First-principles data

RbTlHg2F8 (rubidium thallium mercury fluoride) [P2/m] was studied in r2SCAN shifted to the HSE06 gap, where its long-wavelength index of refraction equals 1.65, its electronic dielectric constant equals 2.71, its real part of the complex refractive index at 589 nm equals 1.67, its optical birefringence (λ → ∞) equals 0.097, its birefringence at a wavelength of 589 nm equals 0.101 and its V_d equals 34.

Within r2SCAN shifted to the HSE06 gap, PdV2O6 (palladium vanadium oxide) [C2/m] is found to have a long-wavelength index of refraction of 2.88, an electronic dielectric constant of 8.27, a real part of the complex refractive index at 589 nm of 3.04, an optical birefringence (λ → ∞) of 0.377, a birefringence at a wavelength of 589 nm of 0.763 and a direct-transition absorption onset at α = 1 × 10⁴ cm⁻¹ of 1.78 eV.

Lu2Te3 (lutetium telluride) [Fddd] was studied in r2SCAN shifted to the HSE06 gap + spin-orbit coupling, where its long-wavelength index of refraction equals 2.95, its electronic dielectric constant equals 8.67, its real part of the complex refractive index at 589 nm equals 3.75, its optical birefringence (λ → ∞) equals 0.011, its birefringence at a wavelength of 589 nm equals 0.015 and its direct-transition absorption onset at α = 1 × 10⁴ cm⁻¹ equals 1.90 eV.

C16H9NO6 [Pc] was studied in r2SCAN+rVV10 shifted to the HSE06 gap, where its long-wavelength index of refraction equals 1.90, its electronic dielectric constant equals 3.61, its real part of the complex refractive index at 589 nm equals 2.02, its optical birefringence (λ → ∞) equals 0.268, its birefringence at a wavelength of 589 nm equals 0.306 and its direct-transition absorption onset at α = 1 × 10⁴ cm⁻¹ equals 2.71 eV.

Ga2Li2NiPdTi2 [P-4m2] was studied in r2SCAN shifted to the HSE06 gap, where its long-wavelength index of refraction equals 4.60, its electronic dielectric constant equals 21.1, its real part of the complex refractive index at 589 nm equals 5.26, its optical birefringence (λ → ∞) equals 0.065, its birefringence at a wavelength of 589 nm equals 0.388 and its direct-transition absorption onset at α = 1 × 10⁴ cm⁻¹ equals 1.37 eV.

Cs2PuO2Br4 [C2/m] was studied in r2SCAN+rVV10 shifted to the HSE06 gap, where its long-wavelength index of refraction equals 1.85, its electronic dielectric constant equals 3.43, its real part of the complex refractive index at 589 nm equals 2.05, its optical birefringence (λ → ∞) equals 0.091, its birefringence at a wavelength of 589 nm equals 0.276 and its direct-transition absorption onset at α = 1 × 10⁴ cm⁻¹ equals 2.15 eV.

Within r2SCAN+rVV10 shifted to the HSE06 gap, CsRbAu4P2 (cesium rubidium gold phosphide) [I-4m2] is found to have a long-wavelength index of refraction of 3.02, an electronic dielectric constant of 9.11, a real part of the complex refractive index at 589 nm of 4.59, an optical birefringence (λ → ∞) of 0.443, a birefringence at a wavelength of 589 nm of 2.270 and a direct-transition absorption onset at α = 1 × 10⁴ cm⁻¹ of 1.44 eV.

Br2CuFK [P2_1/m] was studied in r2SCAN+rVV10 shifted to the HSE06 gap, where its long-wavelength index of refraction equals 1.96, its electronic dielectric constant equals 3.85, its real part of the complex refractive index at 589 nm equals 2.28, its optical birefringence (λ → ∞) equals 0.305, its birefringence at a wavelength of 589 nm equals 0.823 and its direct-transition absorption onset at α = 1 × 10⁴ cm⁻¹ equals 2.21 eV.

Within r2SCAN shifted to the HSE06 gap, BiI5K2O15 [Aem2] is found to have a long-wavelength index of refraction of 1.98, an electronic dielectric constant of 3.92, a real part of the complex refractive index at 589 nm of 2.04, an optical birefringence (λ → ∞) of 0.036, a birefringence at a wavelength of 589 nm of 0.041 and a V_d of 23.

Within r2SCAN shifted to the HSE06 gap, Li6MoN4 (lithium molybdenum nitride) [P4_2/nmc] is found to have a long-wavelength index of refraction of 2.27, an electronic dielectric constant of 5.13, a real part of the complex refractive index at 589 nm of 2.36, an optical birefringence (λ → ∞) of 0.171, a birefringence at a wavelength of 589 nm of 0.196 and a V_d of 17.

Rb2Mg5P4 (rubidium magnesium phosphide) [Cmcm] was studied in r2SCAN shifted to the HSE06 gap, where its long-wavelength index of refraction equals 2.57, its electronic dielectric constant equals 6.59, its real part of the complex refractive index at 589 nm equals 2.83, its optical birefringence (λ → ∞) equals 0.030, its birefringence at a wavelength of 589 nm equals 0.039 and its direct-transition absorption onset at α = 1 × 10⁴ cm⁻¹ equals 2.78 eV.

TlNiIrCl6 (thallium nickel iridium chloride) [P312] was studied in r2SCAN+U+rVV10 shifted to the HSE06 gap, where its long-wavelength index of refraction equals 1.98, its electronic dielectric constant equals 3.93, its real part of the complex refractive index at 589 nm equals 2.05, its optical birefringence (λ → ∞) equals 0.005, its birefringence at a wavelength of 589 nm equals 0.006 and its V_d equals 20.

La5InTe8 (lanthanum indium telluride) [I-4] was studied in r2SCAN+rVV10 shifted to the HSE06 gap, where its long-wavelength index of refraction equals 3.33, its electronic dielectric constant equals 11.1, its real part of the complex refractive index at 589 nm equals 4.08, its optical birefringence (λ → ∞) equals 0.071, its birefringence at a wavelength of 589 nm equals 0.084 and its direct-transition absorption onset at α = 1 × 10⁴ cm⁻¹ equals 1.72 eV.

Within r2SCAN+rVV10 shifted to the HSE06 gap, Lu2Br3 (lutetium bromide) [C2/m] is found to have a long-wavelength index of refraction of 2.48, an electronic dielectric constant of 6.16, a real part of the complex refractive index at 589 nm of 3.05, an optical birefringence (λ → ∞) of 0.052, a birefringence at a wavelength of 589 nm of 0.916 and a direct-transition absorption onset at α = 1 × 10⁴ cm⁻¹ of 1.61 eV.

Within r2SCAN shifted to the HSE06 gap, RbHg2F5 (rubidium mercury fluoride) [Cmcm] is found to have a long-wavelength index of refraction of 1.60, an electronic dielectric constant of 2.56, a real part of the complex refractive index at 589 nm of 1.63, an optical birefringence (λ → ∞) of 0.047, a birefringence at a wavelength of 589 nm of 0.056 and a V_d of 28.

Within r2SCAN+rVV10 shifted to the HSE06 gap, InF (indium fluoride) [Aem2] is found to have a long-wavelength index of refraction of 2.75, an electronic dielectric constant of 7.54, a real part of the complex refractive index at 589 nm of 3.44, an optical birefringence (λ → ∞) of 0.432, a birefringence at a wavelength of 589 nm of 1.000 and a direct-transition absorption onset at α = 1 × 10⁴ cm⁻¹ of 2.35 eV.

K2YbMgAs2 (potassium ytterbium magnesium arsenide) [P-4m2] was studied in r2SCAN+rVV10 shifted to the HSE06 gap, where its long-wavelength index of refraction equals 2.55, its electronic dielectric constant equals 6.53, its real part of the complex refractive index at 589 nm equals 2.73, its optical birefringence (λ → ∞) equals 0.142, its birefringence at a wavelength of 589 nm equals 0.126 and its direct-transition absorption onset at α = 1 × 10⁴ cm⁻¹ equals 1.58 eV.

Within r2SCAN+rVV10 shifted to the HSE06 gap, C6H15ClN2O [P2_1] is found to have a long-wavelength index of refraction of 1.58, an electronic dielectric constant of 2.51, a real part of the complex refractive index at 589 nm of 1.60, an optical birefringence (λ → ∞) of 0.064, a birefringence at a wavelength of 589 nm of 0.068 and a V_d of 56.

K2PuW3O12 (potassium plutonium tungsten oxide) [R-3m] was studied in r2SCAN shifted to the HSE06 gap, where its long-wavelength index of refraction equals 2.10, its electronic dielectric constant equals 4.42, its real part of the complex refractive index at 589 nm equals 2.20, its optical birefringence (λ → ∞) equals 0.117, its birefringence at a wavelength of 589 nm equals 0.163 and its V_d equals 11.

Within r2SCAN shifted to the HSE06 gap, CuInSSe [I2_12_12_1] is found to have a long-wavelength index of refraction of 2.89, an electronic dielectric constant of 8.36, a real part of the complex refractive index at 589 nm of 3.00, an optical birefringence (λ → ∞) of 0.067, a birefringence at a wavelength of 589 nm of 0.095 and a direct-transition absorption onset at α = 1 × 10⁴ cm⁻¹ of 1.02 eV.

Within r2SCAN shifted to the HSE06 gap, NaFeHfS3 (sodium iron hafnium sulfide) [P-1] is found to have a long-wavelength index of refraction of 2.90, an electronic dielectric constant of 8.40, a real part of the complex refractive index at 589 nm of 2.77, an optical birefringence (λ → ∞) of 0.734, a birefringence at a wavelength of 589 nm of 0.782 and a direct-transition absorption onset at α = 1 × 10⁴ cm⁻¹ of 1.01 eV.

DyNiBi [F-43m] was studied in r2SCAN shifted to the HSE06 gap (remark: 4f levels left out), where its long-wavelength index of refraction equals 4.22, its electronic dielectric constant equals 17.8, its real part of the complex refractive index at 589 nm equals 4.79, its direct-transition absorption onset at α = 1 × 10⁴ cm⁻¹ equals 1.17 eV, its theoretical absorption onset energy minus bandgap equals 0.86 eV and its direct-transition absorption onset at α = 10 × 10⁴ cm⁻¹ equals 1.41 eV.

Within r2SCAN shifted to the HSE06 gap, Fr2Cu2F7 (francium copper fluoride) [C2/m] is found to have a long-wavelength index of refraction of 2.23, an electronic dielectric constant of 4.96, an optical birefringence (λ → ∞) of 1.449, a birefringence at a wavelength of 589 nm of 1.555, a direct-transition absorption onset at α = 1 × 10⁴ cm⁻¹ of 1.05 eV and a theoretical absorption onset energy minus bandgap of 0.06 eV.

Cs3W2Cl9 (cesium tungsten chloride) [P6_3/mmc] was studied in r2SCAN+U+rVV10 shifted to the HSE06 gap, where its long-wavelength index of refraction equals 1.92, its electronic dielectric constant equals 3.69, its real part of the complex refractive index at 589 nm equals 1.99, its optical birefringence (λ → ∞) equals 0.062, its birefringence at a wavelength of 589 nm equals 0.096 and its V_d equals 17.